GaBP2 (No. 160), +3% biaxial strain in the (0001) plane, other dimensions held
functional: PET-MAD-S 1.6+D3(BJ) (machine-learned potential)
energy relative to the unstrained structure: 21.45 meV per atom
mean in-plane stress (negative in compression): 6.948 GPa

B3 ZnO, -1.2% biaxial strain in the (001) plane
functional: PBE
energy relative to the unstrained structure: 1.163 meV per atom
mean in-plane stress (negative in compression): -1.254 GPa

rock salt PbSe (No. 225), -0.8% biaxial strain in the (001) plane
functional: PBEsol+SOC
energy relative to the unstrained structure: 1.791 meV per atom
mean in-plane stress (negative in compression): -1.257 GPa

ordered In0.5Ga0.5N (No. 115), -1% biaxial strain in the (110) plane
functional: GFN1-xTB (tight binding)
energy relative to the unstrained structure: 1.096 meV per atom
mean in-plane stress (negative in compression): -1.197 GPa

ordered Cd0.5Zn0.5S (No. 115), +1.2% biaxial strain in the (001) plane
functional: Stillinger-Weber (force field)
energy relative to the unstrained structure: 2.484 meV per atom
mean in-plane stress (negative in compression): 1.480 GPa

Cu2Al3 (P-3m1), +2% biaxial strain in the (0001) plane
functional: PET-MAD-S 1.6 (machine-learned potential)
energy relative to the unstrained structure: 8.848 meV per atom
mean in-plane stress (negative in compression): 4.684 GPa

hexagonal ZnTe (No. 186), -3.6% biaxial strain in the (0001) plane
functional: AM05
energy relative to the unstrained structure: 25.64 meV per atom

quartz (SiO2) (No. 152), +3.6% uniaxial strain along [0001]
functional: PBEsol+D3
energy relative to the unstrained structure: 5.747 meV per atom
tension-positive uniaxial stress: 4.226 GPa

cubic SrF2, +1.5% biaxial strain in the (110) plane, other dimensions held
functional: WC
energy relative to the unstrained structure: 3.499 meV per atom
mean in-plane stress (negative in compression): 2.334 GPa

zinc blende AlP, +2.4% uniaxial strain along [001], other dimensions held
functional: PET-OMat-S (machine-learned potential)
energy relative to the unstrained structure: 4.795 meV per atom
tension-positive uniaxial stress: 3.012 GPa

zinc-blende BeS (F-43m), +0.5% uniaxial strain along [110]
functional: rSCAN
energy relative to the unstrained structure: 0.177 meV per atom
tension-positive uniaxial stress: 0.872 GPa

zinc-blende AlAs (F-43m), -0.8% uniaxial strain along [001]
functional: PBE+D3
energy relative to the unstrained structure: 0.328 meV per atom
tension-positive uniaxial stress: -0.562 GPa

rutile SnO2 (P42/mnm), -2% biaxial strain in the (001) plane
functional: PBEsol+D3
energy relative to the unstrained structure: 8.499 meV per atom
mean in-plane stress (negative in compression): -5.684 GPa

rock salt SrTe (No. 225), -2% uniaxial strain along [001]
functional: PW91
energy relative to the unstrained structure: 3.911 meV per atom
tension-positive uniaxial stress: -1.662 GPa

Li3As (No. 194), +3% uniaxial strain along [0001], other dimensions held
functional: PET-OMat-S (machine-learned potential)
energy relative to the unstrained structure: 3.922 meV per atom
tension-positive uniaxial stress: 2.431 GPa

B2NP (No. 156), +0.8% uniaxial strain along [1-100]
functional: PET-OMAD-S (machine-learned potential)
energy relative to the unstrained structure: 0.653 meV per atom
tension-positive uniaxial stress: 2.836 GPa

B2 MgAg, +1.6% biaxial strain in the (110) plane
functional: PBEsol
remark: doubtful
energy relative to the unstrained structure: 3.930 meV per atom

wurtzite ZnS (P63mc), +2.4% uniaxial strain along [0001]
functional: LDA
energy relative to the unstrained structure: 4.211 meV per atom
tension-positive uniaxial stress: 3.056 GPa

cubic KTaO3, -3.6% biaxial strain in the (001) plane, other dimensions held
functional: CHGNet 0.3.0 (machine-learned potential)
energy relative to the unstrained structure: 56.58 meV per atom
mean in-plane stress (negative in compression): -21.35 GPa

sphalerite-type CdSe, +2.4% biaxial strain in the (111) plane, other dimensions held
functional: PET-MAD-S 1.6+D3(BJ) (machine-learned potential)
energy relative to the unstrained structure: 11.15 meV per atom
mean in-plane stress (negative in compression): 2.504 GPa

ordered ZnS0.5Te0.5 (No. 156), -1% biaxial strain in the (0001) plane
functional: MACE-MPA-0+D3(BJ) (machine-learned potential)
energy relative to the unstrained structure: 1.632 meV per atom
mean in-plane stress (negative in compression): -1.120 GPa

ε-Ti2N (No. 136), +3.6% biaxial strain in the (001) plane
functional: MACE-MPA-0 (machine-learned potential)
energy relative to the unstrained structure: 33.64 meV per atom
mean in-plane stress (negative in compression): 11.31 GPa

wurtzite InN, +4.5% biaxial strain in the (0001) plane
functional: PBE
energy relative to the unstrained structure: 43.62 meV per atom
mean in-plane stress (negative in compression): 8.892 GPa

wurtzite Si0.5Ge0.5, -1.6% biaxial strain in the (0001) plane
functional: SevenNet-0 (machine-learned potential)
energy relative to the unstrained structure: 4.842 meV per atom
mean in-plane stress (negative in compression): -2.242 GPa